At the r2SCAN+rVV10 level, As₂Cs₂KSc in Ibam shows a calculated band gap of 1.46 eV.
At the HSE06 level, Ba3H2As4O14 in C2/c shows a calculated band gap of 5.65 eV.
According to r2SCAN, PtZn₂ in Cmcm has a calculated band gap of 0.00 eV.
At the HSE06 level, As₂CuO₇Zn in P2₁/c shows a calculated band gap of 4.22 eV.
According to HSE06, F₂MnSr₂Te₂ in P4̄m2 has a calculated band gap of 2.60 eV.
At the HSE06 level, CsRbGeOSe2 in P-1 shows a calculated band gap of 3.32 eV.
According to HSE06, MoCr7 in R-3m has a calculated band gap of 0.00 eV.
At the HSE06 level, PbFeO3 in R-3 shows a calculated band gap of 0.00 eV.